Calculated properties

- GaIn4AsSb4 (Cm): HSE06 hybrid DFT theoretical band gap 0.3 eV
- tetragonal AlAuCu2 (P4/mmm): HSE12s theoretical band gap 0.0 eV
- monoclinic CdAu2SiSe3Te (Cm): LMBJ theoretical band gap 0.6 eV
- tetragonal Al2IrCoBe8 (P-4m2), at p = 6 GPa: HSE06 hybrid DFT theoretical band gap 0.7 eV
- orthorhombic C10H4F2O2Se (Pnma): HSE06+D3 theoretical band gap 4.2 eV
- orthorhombic C7H9N (Fdd2), at p = 2 GPa: DD-r²SCANH theoretical band gap 6.8 eV
- trigonal BiLaGeN2O2 (P3m1): DFT-LDA theoretical band gap 1.0 eV
- Ta2Cr2AlC3 (P63/mmc), -0.5% biaxial strain in the (0001) plane: MGGAC theoretical band gap 0.0 eV
- Mo4AlGeC2 (P-6m2), +1.2% biaxial strain in the (10-10) plane: r2SCAN meta-GGA theoretical band gap 0.0 eV
- KScSSe (R3m): DD-PBE0 theoretical band gap 2.6 eV
- orthorhombic C3Si (Pmma), under biaxial strain of +3% in the (001) plane: rSCAN theoretical band gap 0.9 eV
- BaPd2Sb2 (I4/mmm): HSEsol theoretical band gap 0.0 eV
- orthorhombic Sn2MgCaO6 (Pmn21): HSE06 hybrid DFT theoretical band gap 4.0 eV
- triclinic C7H6FN3O4S2 (P1), (001) in-plane biaxial strain of +2.4%, no out-of-plane cell relaxation: B1WC theoretical band gap 4.7 eV
- pre-perovskite TiPbO3, at p = 20 GPa: r2SCAN meta-GGA theoretical band gap 1.8 eV
- TaWIr3Co3 (Amm2), at 20 GPa: PBEsol+DMFT theoretical band gap 0.0 eV
- Rb2LaLuTe4 (P2/m): HSE06 hybrid DFT theoretical band gap 2.1 eV
- RuPd3Ir2Si3 (Cm): HSE12s+SOC theoretical band gap 0.0 eV
- orthorhombic Pt3Ti3Ge2Si (Imm2), under biaxial strain of -0.8% in the (001) plane: r2SCAN meta-GGA theoretical band gap 1.1 eV
- monoclinic ZrNaPO5 (C2/c), under biaxial strain of +1.2% in the (001) plane: GGA-PBEsol theoretical band gap 4.1 eV
- tetragonal Sn3Hg3S2Te4 (P4mm), same cell size and shape as Pb3Sn3S2Te4: HSEsol theoretical band gap 0.0 eV
- monoclinic Ge (C2/m): vdW-DF2 theoretical band gap 0.0 eV
- hexagonal SiO2 (P6322): DD-PBE0 theoretical band gap 10.3 eV [observed: SiO2 (α-quartz, P3121): band gap = 8.9 eV]
- trigonal SnCu2S3 (P-3m1), same cell size and shape as Cd2SnS3: WC theoretical band gap 0.0 eV